Calculated properties

Within DFT-r2SCAN, PaSc2Co2 (Immm, #71) is found to have a wavelength of the reflectance dip of 450 nm and a dip reflectivity R_dip of 51 %.
CaNiAl9 (P63/mmc, #194) was studied in DFT-r2SCAN, where its wavelength of the reflectance dip equals 720 nm and its dip reflectivity R_dip equals 67 %.
Within DFT-r2SCAN, Mo5Si3 (P63/mcm, #193) is found to have a wavelength of the reflectance dip of 490 nm and a dip reflectivity R_dip of 49 %.
Sc2Pd4InSn (R-3m, #166) was studied in DFT-r2SCAN, where its wavelength of the reflectance dip equals 500 nm and its dip reflectivity R_dip equals 31 %.
Within DFT-r2SCAN, Mn2CoInC (P4/mmm, #123) is found to have a wavelength of the reflectance dip of 530 nm and a dip reflectivity R_dip of 37 %.
NaAuGa3 (I4mm, #107) was studied in DFT-r2SCAN, where its wavelength of the reflectance dip equals 440 nm and its dip reflectivity R_dip equals 54 %.
BaNiSb (P213, #198) was studied in r2SCAN+rVV10, where its wavelength of the reflectance dip equals 410 nm and its dip reflectivity R_dip equals 26 %.
Ca2Tl2N (P-3m1, #164) was studied in DFT-r2SCAN, where its wavelength of the reflectance dip equals 600 nm and its dip reflectivity R_dip equals 55 %.
LaPt3B (P4mm) was studied in DFT-r2SCAN, where its wavelength of the reflectance dip equals 520 nm and its dip reflectivity R_dip equals 50 %.
Within DFT-r2SCAN, Ru5Ir (Cm, #8) is found to have a wavelength of the reflectance dip of 720 nm and a dip reflectivity R_dip of 65 %.
Within DFT-r2SCAN, ScHfGa6 (P4/mmm, #123) is found to have a wavelength of the reflectance dip of 690 nm and a dip reflectivity R_dip of 59 %.
La3Pt3Zn (Cmcm) was studied in DFT-r2SCAN, where its wavelength of the reflectance dip equals 410 nm and its dip reflectivity R_dip equals 36 %.